Simulation summary

AgHfVO5 in C2/c, electrons by HSE06 + SOC -> highest power factor over relaxation time (300 K) 10 ×10¹⁰ W/(m K² s), highest power factor over relaxation time (600 K) 19 ×10¹⁰ W/(m K² s), highest power factor over relaxation time (900 K) 21 ×10¹⁰ W/(m K² s)
CrB-type AlZr in Cmcm, orthorhombic by r2SCAN meta-GGA -> rms displacement along one axis at 0 K (Zr) 0.037 Å, rms displacement along one axis at 0 K (Al) 0.051 Å